Simulation summary

1. β'-Mo$_9$O$_{26}$(20$\bar{1}$) surface: r2SCAN E$_{surf}$ 0.78 J/m^2
2. PtTe$_2$Cl$_6$ (space group P$\bar{1}$, triclinic): HSE06 theoretical min. direct gap 2.98 eV
3. calcium magnesium nitride (CaMg$_2$N$_2$) (space group P$\bar{3}$m1, trigonal): r2SCAN density 2.97 g/cm^3, E$_{compound}$ − E$_{competing}$ phases -48 meV atom⁻¹, E$_{coh}$ per atom 4.00 eV atom⁻¹
4. Ag$_{16}$Hg$_8$PtGe$_7$O$_{32}$ (space group P1, triclinic): r2SCAN E$_f$ -0.70 eV atom⁻¹
5. AgCuZnSnSe4 (space group I-4): the study of doping limits (r²SCAN, against HSE06's band edges) n-type doping limit below the conduction band minimum 0.01 eV, p-type Fermi level limit above E$_v$ 0.26 eV, higher of the two doping limits, each measured into the gap from its band edge 0.26 eV
6. ScAlCO (space group P6$_3$mc, hexagonal): r2SCAN electronic contribution to the dielectric constant from r2SCAN 7.02
7. ordered Mg$_{0.5}$Cd$_{0.5}$Se (space group Pna2$_1$, orthorhombic): r²SCAN+rVV10 shear modulus μ 15 GPa, modulus of elasticity in tension 42 GPa
8. Nb5GaSb2 (space group I4/mcm), (411) surface: r2SCAN electron work function 4.04 eV